DFT results

According to r2SCAN, rhombohedral CaLaBiHfO₆ in R3, #146 has a volume of 15 Å³/atom.